Calculated properties

With r2SCAN with a full core hole, we obtain for an O atom (neighbours Ga at 1.86 Å (which has 4 O), Ga at 1.88 Å (5 O), In at 2.22 Å (6 O)) in a-InGaZnO4 (cooling rate 270 K/ps) (defect-free, quenched sample 7, 1 eV broadening, energy scale calibrated to ZnO's measured peak) (remark: not checked against measurements; a learned potential made the glass) an oxygen K-edge photoabsorption cross section at peak 1 of 3 of 1.54 Mb, an O K-edge XANES peak height (absolute cross section, 2nd of 3 peaks) of 0.67 Mb and an oxygen K-edge X-ray absorption cross section at peak 3 of 3 of 0.43 Mb.

Calculations on an In atom (with a share of the trapped electrons; neighbours O at 2.18, 2.18 and 2.45 Å; nearest metal Zn at 2.77 Å; 3.02 Å from the defect) at interstitial H (charge -1; as a hydroxyl; nearest metals Zn at 2.3 Å, Ga at 2.5 Å, In at 2.7 Å, In at 3.0 Å and Ga at 3.1 Å) in amorphous indium gallium zinc oxide with an atomic ratio of In:Ga:Zn = 2:3:1 with DFT-r2SCAN (remark: not checked against measurements; a learned potential made the glass; it may ionize in a larger cell; metals trap two of the electrons, and in HSE06 such forms are almost never as stable as charge +1; includes a lasting rearrangement of the glass; without the cell's charged background, about 0.2 eV higher per unit of positive charge; with the core hole its sign may differ) yield an In 1s XPS binding energy shift (initial-state approximation) referenced to the mean of all In sites in the defect-free film of -0.12 eV and an initial-state chemical shift of the In 1s XPS binding energy from the same atom's defect-free value of -0.47 eV.

With r2SCAN + one-dimensional multiphonon theory with HSE06 coupling, we obtain for the Sb_Hf defect in ordered Hf0.5Zr0.5O2 [Pc] (net spin 1 μB at charge -2 and 0 μB at charge -3, in a metastable form at charge -3) (remark: one charge is never the lowest (negative U); the same atoms are lower as another defect; from an extrapolated curve; such values missed their lab check badly, and real capture can be far faster) a σn (direct multiphonon, 300 K, q = -2) of 5.4e-22 cm².

Calculations on N_B-O_N in hexagonal BN (at the measured lattice, charge -1, atom: O with 2 B at 1.37 Å, part of the defect) with HSE06 ΔSCF on r2SCAN geometries (remark: such values missed their lab check) yield an O 1s binding energy minus that of oxygen substituting for nitrogen in charge state +1 of -5.17 eV.

Calculations on C_O-V_O in β-Ga2O3 [C2/m] (on the O site with 4 Ga neighbours at a mean 2.01 Å and the O site with 3 Ga neighbours at a mean 1.87 Å, net spin 1 μB at charge -1 and 0 μB at charge -2, in a metastable form at charge -1) with DD-r2SCAN (remark: one charge is never the lowest (negative U)) yield a (2-/-) defect level above the top of the valence band of 3.92 eV and a (2-/-) defect level below the bottom of the conduction band of 1.62 eV.

With DFT-r2SCAN, we obtain for an O atom (bonded to 2 In and 2 Zn; 2.52 Å from the defect) at interstitial H (charge -1; as a hydroxyl; nearest metals Zn at 2.1 Å, Zn at 2.3 Å, Zn at 2.4 Å, In at 2.5 Å and In at 2.7 Å) in amorphous In-Ga-Zn oxide (In:Ga:Zn = 2:1:3) (remark: such values missed their lab check; a learned potential made the glass; the structure isn't a minimum in HSE06; metals trap two of the electrons, and in HSE06 such forms are almost never as stable as charge +1; includes a lasting rearrangement of the glass) an oxygen-17 quadrupolar coupling C_Q of 3.17 MHz and a ηQ of 0.03.

Calculations on Nb 3-mer on clean Si(100) reconstructed p(2×2) with buckled dimers (lowest form found, unreacted with the surface) with rev-vdW-DF2 (remark: the same calculation in r2SCAN+rVV10 missed its lab check; may include a change of the surface itself; an atom lies within the surface; a much lower form may have been missed; rests on an intact structure that is metastable against reacting with the surface; the flat form isn't level) yield an energy per atom above the bulk-metal reference of 0.91 eV.

Calculations on the band of the In-O stretch of O bonded to Hf and three In (mixed with the In-O stretch of O bonded to Hf and two In; symmetric Hf-Cl stretch of Cl bonded to Hf; one mode per cell) at the reacting site after the step HfCl4 → HfCl3* + Cl* on bixbyite In2O3(111), clean surface (1.8 nm² cell) with DFT-PBEsol (remark: the product may have lower forms) yield an average interatomic distance in the bonds that stretch of 2.245 angstrom.

With r2SCAN on r2SCAN+rVV10 geometries, we obtain for a C atom (in C4H13N2Si; bonded to 3 H and N; one of 4 alike) of the adsorbed product of the step O-H* + SiH(NMe2)3 → O-SiH(NMe2)2* + HNMe2 on hydroxylated α-Al2O3(0001), with 15.3 bridging OH per nm² (coverage 0.73 per nm²) (remark: the product may have lower forms) a ground-state QTAIM charge of C of 0.38 e and a range of initial-state C 1s core-level shifts among like atoms (max − min) of 0.09 eV.

With HSE06 on r2SCAN+rVV10 geometries, we obtain for layered hexagonal (held flat) ZnO with Y on 4.17% of the cation sites and compensating vacancies on 2.08% of the cation sites (stress-free, one quasi-random Zn45Y2O48 cell) (remark: this method missed its lab check) a calculated energy gap (counting any defect levels) of 2.73 eV.

Calculations on Hf0.5Zr0.5O2:Al,V (9.38 and 9.38 cat%, respectively) in the monoclinic P21/c phase (stress-free, one quasi-random Hf13Zr13Al3V3O64 cell) with DFT (LDA) (remark: not checked against measurements) yield a minimum pseudocubic lattice parameter of 5.025 angstrom, a pseudocubic lattice parameter bpc, with apc ≤ bpc ≤ cpc of 5.040 angstrom and a longest pseudocubic lattice constant of 5.263 angstrom.

Calculations on individual Ca atom on a free-standing 1H-MoSe2 membrane with a single-atom Mo vacancy (at its deepest site) with r2SCAN+rVV10 yield an atom–sheet distance, measured from the sheet's mid-plane of 0.00 angstrom, a Ca Bader charge of 1.34 e, a Hirshfeld atomic spin moment, Ca of 0.07 μB, a total magnetic moment of 2 μB, a shortest Ca–Se distance d_min of 2.76 angstrom and a shortest Ca–Mo distance d_min of 3.44 angstrom.

With ωB97M-V/SMD//B3LYP-D4, we obtain for Ti-O bond breaking by acid hydrolysis (H3O⁺, aqueous) in the Ti(OH)3-OTi(OH)3 cluster model of TiO2 (6 further explicit waters, etchant at 1 mol/L, hydrolysis) (remark: this method missed its lab check; includes the metal's uptake of water; the metal may hold too few waters; forms with a further bridge, which can be much lower, were left out) a relative Gibbs energy of the pre-reactive complex (25 °C, separated reactants as zero) of -44.2 kJ mol⁻¹, a free energy change from the separate reactants to the Ti-O bond-breaking transition state at 25 °C of 8.0 kJ mol⁻¹ and a Gibbs energy ΔG of the post-reactive complex relative to the reactants at infinite separation (25 °C) of -7.7 kJ mol⁻¹.

With ωB97M-V/C-PCM//B3LYP-D4, we obtain for aqueous Si-N scission of Si(NH2)2(OH)-N(SiH3)2 (SiN cluster model) by 2 HF (3 further explicit waters, etchant at 1 mol/L, its parts already together, associative path) (remark: this method missed its lab check; probably overstates the barrier, as another protonated group would leave first; ωB97M-V's Si-N barriers are far below those from measured etch rates) an overall free-energy barrier ΔG‡ (25 °C, largest climb from the reactants or any earlier minimum) of 73.2 kJ mol⁻¹ and a log10 k (Eyring, per bond, k in s⁻¹, 25 °C, 1 M preassociated etchant) of 0.0.

With r2SCAN with HSE06 band edges, we obtain for the Au_In defect in wurtzite InN (with chemical potentials relative to the elements of -0.94 eV for Au and 0 eV for In) (remark: an unsure finite-size correction; not checked against measurements) an energy of formation for net charge +2 with the electron chemical potential at the VBM of 4.52 eV, an energy of formation for net charge +1 with the electron chemical potential at the VBM of 4.92 eV and a formation energy ΔEf with the Fermi level at the center of the bandgap of 5.20 eV.

Calculations on an O vacancy near the interface of amorphous Al2O3 on ZnO(11-20) (0.5 Å into the amorphous Al2O3 from interface 1, at a site bonded to 2 Al + 1 Zn, Fermi level at the VBM of ZnO, against O2 molecules) with HISS (remark: one site in one model; not checked against measurements) yield a ΔEf, charge state 0 of 6.27 eV.

With r2SCAN+rVV10, we obtain for the reaction Si-C + HBr → Si-Br + H-C of one molecule with one Si-C bond in a-SiC:H (42 at.% H, Si40C44H60) (at one 1.89 Å bond picked for a low product, with the attacked Si bonded to 4 C, and the leaving C to 1 H and 3 Si at angles of 84°, 113° and 116° to the bond) (remark: barely checked against measurements; the glass is a bond-switching model; probably about 0.2 eV too low, to judge by coupled cluster on molecules) a relative TS energy ΔETS (w.r.t. the gas-phase reactant and guest-free glass) of 1.61 eV and an activation energy Ea from the lowest-energy pre-reaction state at the bond of 1.32 eV.

Calculations on HCO adsorbed on Mo(321) precovered with 6.3 Br per nm² (1.11 nm² cell) with r2SCAN+rVV10//rev-vdW-DF2 (remark: the same calculation in rev-vdW-DF2 missed its lab check on clean surfaces) yield a formation energy E_f with respect to gaseous CH4, H2O and H2 of 0.91 eV and an E_ads − E_ads(clean surface), positive if weaker of 0.70 eV.

Calculations on the reaction O-H* + ReF6 → O-ReF5* + HF (first ligand exchange) on OH-terminated α-cristobalite SiO2(101), 4.9 single SiOH/nm² (1.63 nm² cell) with HSE06-D3(BJ)//r2SCAN+rVV10 (remark: not checked against measurements) yield an energy of adsorption before reaction, with negative values for bound states of -0.36 eV, an energy of reaction between isolated reactants and isolated products of -0.52 eV, a reaction energy ΔE, separated reactants → separated products, at the most favorable site found of -0.59 eV, a reaction energy ΔE, separated reactants → adsorbed products (before desorption) of -0.30 eV and a product desorption energy of -0.22 eV.

Calculations on an As dangling bond (backed by two Ga and one In) near the interface of Al2O3 on In0.5Ga0.5As(110) (1.1 Å into the In0.5Ga0.5As from interface 2, the lower (110) face of In0.5Ga0.5As against Al2O3, total charge 0, reaction: As-H + H2O → As-OH + H2) with r2SCAN+rVV10 (remark: one path at one site in one model; an end point may not be fully relaxed; the path dips below its start; not checked against measurements) yield an initial-state energy relative to the isolated neutral passivated site and gas-phase H2O of -0.48 eV.

Calculations on C-O bond scission in adsorbed CO to give C* + O* on Al/Ru-terminated RuAl(110) with rev-vdW-DF2 (remark: this method missed its lab check) yield a reaction barrier measured from the adsorbed reactant of 1.72 eV and a TS energy vs. gas-phase reactant of -0.53 eV.

With PBEsol on HSE06 geometries, we obtain for the K_Ga defect in hexagonal GaN (charge 0, spin 1, about Cs symmetry, nucleus: Ga with 4 N at 1.92 to 1.94 Å, 1.94 Å from the atom with the most spin, mean of 2 alike) a ⁶⁹Ga quadrupolar coupling constant CQ of 11.5 MHz and a spin-up minus spin-down electron count in the atom's Voronoi cell of -0.003 electrons.

With DFT-HSE06, we obtain for an added F atom (bonded to 2 Si at 1.68 to 1.77 Å with an angle of 167°; 0.3 Å into the amorphous SiO2 from the interface) at a regular Si-Si bond with added F (charge +1; 0.2 Å into the amorphous SiO2 from the interface) in a stack of SiO2 on Si(001) (remark: one small model of the interface) a q_F (IAO, ground state) of -0.45 e.

With binary-encounter-Bethe (BEB) theory on Hartree-Fock orbitals with an ωB97M-V threshold, we obtain for gaseous SnF(hmds) (name: (bis(trimethylsilyl)amido)fluorotin) (remark: not checked against measurements) an E(σ_max) for electron-impact ionization of 74 eV.